{"compound": "tetragonal NiNbGe", "space_group": "P4/nmm, tetragonal", "method": "SOGGA", "energy of formation [eV per atom]": -0.57}
{"compound": "trigonal Mo2Ta3Nb4", "space_group": "P-3m1, trigonal", "method": "r²SCAN", "density of states within about 0.2 eV of the Fermi level [states/eV per atom]": 0.993}
{"compound": "cubic Rb3SeO4H", "space_group": "P-43m, cubic", "method": "r²SCAN", "volume [Å³ per atom]": 22.0}
{"compound": "monoclinic MgCa2N2", "space_group": "C2/m, monoclinic", "system": "(001) biaxial strain, ε = +0.5%", "method": "MACE-MPA-0 (machine-learned potential)", "energy relative to the unstrained cell [meV/atom]": 0.358, "mean in-plane stress, positive in tension [GPa]": 0.654}
{"compound": "triclinic CuZn2Au6", "space_group": "P-1, triclinic", "method": "PET-MAD-S 1.6 (machine-learned potential)", "remark": "doubtful", "energy of formation [eV per atom]": -0.13}
{"compound": "Sc4InAl", "space_group": "P-6m2", "system": "+3% shear strain between [0001] and [1-100]", "method": "PBEsol", "remark": "without LO-TO splitting", "top optical phonon [cm⁻¹]": 285}
{"compound": "Sc3AlC", "space_group": "Cmmm", "system": "on the lattice of Sc3AlO", "method": "PBEsol", "remark": "doubtful", "resistivity at 300 K [μΩ cm]": 80.3}
{"compound": "triclinic AuSeH", "space_group": "P-1, triclinic", "method": "rev-vdW-DF2", "lowest optical phonon at the zone centre (negative if imaginary) [cm⁻¹]": 49.22}
{"compound": "orthorhombic AlGaScN3", "space_group": "Imm2, orthorhombic", "system": "(001) biaxial strain, ε = -1%", "method": "r²SCAN", "volume [Å³ per atom]": 9.6}
{"compound": "TiNb2Si6", "space_group": "C222", "method": "WC", "density of states within about 0.2 eV of the Fermi level [states/eV per atom]": 0.260}
{"compound": "monoclinic Cd6TeSe5", "space_group": "Cm, monoclinic", "method": "PBEsol", "remark": "doubtful: the gap is so narrow that the bands may be inverted", "hole mass (harmonic mean over directions) [m_e]": 0.133}
{"compound": "zinc(II) selenide (ZnSe)", "system": "under uniaxial strain of +1% in the [110] direction, other dimensions fixed", "method": "r²SCAN", "energy relative to the unstrained cell [meV/atom]": 0.693, "uniaxial stress, positive in tension [GPa]": 1.114}
{"compound": "Ag2In3Al3", "space_group": "R32", "method": "r2SCAN+SOC", "volume [Å³ per atom]": 20.1}
{"compound": "tetragonal Ru2HfSi2", "space_group": "I4/mmm, tetragonal", "method": "r²SCAN", "density of states within about 0.2 eV of the Fermi level [states/eV per atom]": 0.303}
{"compound": "tetragonal LiRbH2Cl4", "space_group": "I422, tetragonal", "method": "PBEsol", "lowest optical phonon at the zone centre (negative if imaginary) [cm⁻¹]": -183.8, "mean electronic relative permittivity": 2.742, "long-wavelength refractive index (mean over directions)": 1.656, "birefringence (extraordinary less ordinary index)": -0.151}
{"compound": "tetragonal ZnAu2SiS4", "space_group": "I-4, tetragonal", "method": "LC-ωPBE", "volume [Å³ per atom]": 19.9}